[DFT (r2SCAN)] Ba2Pt2In3Sn (space group Cm): interband contribution to ε_2 at 0.5 eV = 54, interband contribution to ε_2 at 0.75 eV = 36, interband contribution to ε_2 at 1 eV = 24, interband contribution to ε_2 at 1.25 eV = 20, interband contribution to ε_2 at 1.5 eV = 19, interband contribution to ε_2 at 2 eV = 14
[r2SCAN+rVV10] MgHgSe2 (space group R3m): shear modulus G = 14.5 GPa, Young's modulus E = 39.7 GPa, Poisson's ratio = 0.37, crystallographic density D_x = 5.79 g/cm³, K = 51.4 GPa, A^U = 1.4
[DFT (r2SCAN)] Sc8As3Se4 (space group C2/m): N(E_F) = 0.46 per eV per atom
[r2SCAN+rVV10] In2Ta3Cl9 (space group C2/m): splitting of the top two valence bands = 1.09 eV